Q: What does RPBE//rev-vdW-DF2 give for Al(N,N'-diisopropylacetamidinate)(CH3) adsorbed on Al-terminated Ni2Al3(10-11) (iPr-amd: N,N'-diisopropylacetamidinate) (remark: the same calculation in rev-vdW-DF2 missed its lab check)?
A: The energy of formation from Al(s), CH4(g), NH3(g) and H2(g) is 8.05 eV.

Q: What does r2SCAN on r2SCAN+rVV10 geometries give for the reaction Si-O + HBr → Si-Br + H-O of one molecule with one Si-O bond in a-SiOₓ (x = 1.75, Si40O70 model) (a 1.63 Å bond chosen as representative, in a 147° Si–O–Si bridge, with 3 O and 1 Si on the attacked Si and 2 Si on the leaving O) (remark: barely checked against measurements; the glass is a bond-switching model; probably about 0.2 eV too low, to judge by coupled cluster on molecules; the attacked bond doesn't fully break; a higher saddle may lie on the way)?
A: The TS energy (relative to the isolated molecule and bare glass) is 1.89 eV and the barrier to reaction from the molecule's energetically most favourable state beside the bond is 0.74 eV.

Task: estimate the ωB97M-V/SMD//B3LYP-D4 result for the breaking of the Ti-O bond in a cluster model of TiO2, Ti(OH)3-OTi(OH)3, on reaction with HF2⁻ in the aqueous phase (pathway with the entering group first bound to the metal, at 1 M etchant with 6 more explicit waters) (remark: this method missed its lab check; the change with temperature is unreliable; a lower path may exist; the metal has fewer neighbors than in many solids, so may react far more easily than its film; the metal may hold too few waters; ωB97M-V's barriers on metals are below measured ones; forms with a further bridge, which can be much lower, were left out).
Answer: Δ‡G at 80 °C (greatest increase from the reactants or any preceding local minimum) 34.2 kJ/mol and log10 k (Eyring, per bond, k in s⁻¹, 80 °C, 1 M etchant) 7.8

Task: estimate the harmonic transition-state theory on RPBE//rev-vdW-DF2 result for the dissociation of adsorbed SiHCl3 into adsorbed SiCl3 and H on Cl-covered, Si-terminated tetragonal WSi2(112) (8.0 Cl nm⁻²) (simulation cell of 1.24 nm² in the surface plane) (remark: the surface itself rearranges; the layer rearranges into a lower form than its reference; counts from the reactant's rearranged layer; the top may be too high, as its layer is in a higher form than the reactant's; may include a further rebuilding of the surface; may be too fast, as any rise to the separated fragments isn't counted; the reactant is unbound in this method, so this means little).
Answer: lg(k_fwd/s⁻¹) at 200 °C -31.6, lg(k_fwd/s⁻¹) at 300 °C -24.0 and lg(k_fwd/s⁻¹) at 400 °C -18.6

Task: estimate the r2SCAN+rVV10 result for the band of the antisymmetric N-C stretch of CH3 bonded to N (the higher in wavenumber of 2 such; one mode per cell) at the reacting site after the step SiMe2(NMe2)2 → SiMe2(NMe2)* + NMe2* on bare α-Al2O3(0001) slab (lateral cell size 1.4 nm²) (remark: other bonds also changed, which the equation doesn't show; the product may have lower forms).
Answer: bond length averaged over the stretching bonds 1.443 Å and bond-projected interatomic force constant in Cartesian coordinates 21.2 eV/Å²

Q: What does r2SCAN+rVV10//rev-vdW-DF2 give for adsorbed SiH3CH3 on the mixed Ni/Si-terminated (111) surface of NiSi with an ethylcyclopentadienyl (EtCp) precoverage of 1.9 per nm² (simulation cell of 1.54 nm² in the surface plane) (remark: the same calculation in rev-vdW-DF2 missed its lab check on clean surfaces; the clean surface's cell may differ in width; it binds differently on the clean surface)?
A: The E_ads − E_ads(clean surface), positive if weaker is 0.00 eV.

Task: estimate the r2SCAN result for an O atom (neighbours Ga at 1.87 Å (which has 4 O), Ga at 1.88 Å (5 O), Ga at 1.99 Å (4 O); 2.6 Å from the defect) at an O vacancy holding one H (charge 0; as H on metal; the missing O was bonded to 3 Ga; nearest metals Ga at 1.5 Å, Ga at 1.7 Å, Ga at 2.7 Å, Ga at 2.8 Å and Ga at 3.4 Å) in Ga2O3 with an amorphous structure (remark: a learned potential made the glass; this form is never the stable one in HSE06).
Answer: local s spin magnetization inside the PAW sphere 0.008 electrons and l = 1 projected spin population in the atom's PAW augmentation sphere 0.038 electrons

Task: estimate the HSE06 (relaxed in HSE06) result for interstitial molecular O2 in amorphous gallium zinc oxide (Ga:Zn = 5:1) (electron chemical potential at the CBM, O2 gas reservoir) (remark: a learned potential made the glass; not checked against measurements, and a related check on crystals missed; without dispersion).
Answer: formation energy SD over void-adjacent sites (net charge 0) 0.25 eV, formation energy SD over void-adjacent sites (net charge -1) 0.38 eV and formation energy SD over void-adjacent sites (net charge -2) 0.32 eV

Task: estimate the LC-ωPBE-D3(BJ)/SMD//B3LYP-D4 result for the aqueous cleavage of the Si-N bond of Si(OPO(OH)2)(OH)2-NHSiH3 (a cluster model of nitride in phosphoric acid) by HF2⁻ with NH4⁺ (3 additional explicit water molecules, 1 M preassociated etchant, associative pathway) (remark: this method missed its lab check; the change with temperature is unreliable; ωB97M-V's Si-N barriers are far below those from measured etch rates).
Answer: lg(k/s⁻¹) per bond from Eyring theory at 80 °C and c(preassociated etchant) = 1 mol/L 8.6

Q: What does harmonic transition-state theory on r2SCAN+rVV10//rev-vdW-DF2 give for the reaction Ru(PhEt)(chd)* → Ru(cyclo[CH2CHCHCHCHCH])(PhEt)* + H* on Ru(0001) precovered with 7.5 CO per nm² (1.59 nm² cell, PhEt: ethylbenzene, chd: 1,3-cyclohexadiene) (remark: the same calculation in rev-vdW-DF2 missed its lab check on clean surfaces' barriers; may be too fast, as any rise to the separated fragments isn't counted)?
A: The lg(k_fwd/s⁻¹) at 200 °C is 5.6, the lg(k_fwd/s⁻¹) at 300 °C is 6.9 and the lg(k_fwd/s⁻¹) at 400 °C is 7.8.

Task: estimate the HSE06 result for Nb on Hf's site next to a vacancy of O in monoclinic HfO2 (P21/c) (charge -3, spin 1, on the O site with 3 Hf at a mean 2.08 Å, about C1 symmetry, nucleus: Hf with 6 O at 2.06 to 2.36 Å, 2.87 Å from the atom with the most spin) (remark: the ground state is unsure).
Answer: spin density integrated over the atom's Voronoi cell 0.116 electrons, integrated s spin density inside the atomic PAW sphere 0.001 electrons, local p-channel spin population (PAW-sphere projection) 0.002 electrons and Nd↑ − Nd↓ in the atom's PAW sphere 0.096 electrons

Q: What does r2SCAN+rVV10 give for the reaction Sr-O + NH3 → Sr-NH2 + H-O of one molecule with one Sr-O bond in amorphous-phase SrTiO3 (at one 2.79 Å bond picked as typical, with the attacked Sr bonded to 8 O, and the leaving O to 3 Ti and 2 Sr at angles of 75°, 83°, 88° and 161° to the bond, before the molecule comes) (remark: a learned potential made the glass)?
A: The Bader effective charge of the Sr being attacked is 1.60 e and the AIM charge on the departing oxygen atom is -1.32 e.

Q: What does r2SCAN-D4//ωB97X-D3(BJ) give for the gas-phase dissociative electron attachment e⁻ + Mn(OH)(acac) → Mn(acac)⁻ + OH (acac: acetylacetonato) (remark: not checked against measurements)?
A: The reaction threshold energy from thermochemistry at 0 K is 3.95 eV.

Task: estimate the HSE06 result for a C-for-O substitution (CO) in bixbyite indium oxide (#206) (total magnetization (μB): 1 for q = +5, 0 for q = +4, metastable minimum for q = +4) (remark: it has rearranged away from the named sites; one charge is never the lowest (negative U); the same atoms are lower as another defect; an unsure charge correction).
Answer: (4+/5+) defect level above the top of the valence band 1.46 eV and (4+/5+) defect level below the bottom of the conduction band 1.14 eV

Q: What does HISS give for Ga on Al's site near the interface of Al2O3 on GaN(0001) (4.8 Å into the amorphous Al2O3 from interface 1, the Ga face, (0001), of GaN against Al2O3, at a site bonded to 4 O) (remark: one site in one model; the same calculation in HSE06 missed its lab check)?
A: The (0/-2) charge transition level above the VBM of GaN is 3.94 eV.

Task: estimate the PBEsol result for cation-codoped polar orthorhombic HfO2 containing Sr (6.25% of cation sites) and Ta (12.5% of cation sites) (no applied stress, one SQS realization with cell contents Hf26Ta4Sr2O64) (remark: not checked against measurements).
Answer: theoretical band gap Eg (counting any defect levels) 3.60 eV